Calculated properties

Within DFT (LDA), CdCl₂ (cadmium chloride) in #164 is found to have an energy of formation of -1.5 eV/atom. When CdCl2 (C19, R-3m) is measured, the formation enthalpy is -391.5 kJ/mol (298.15 K).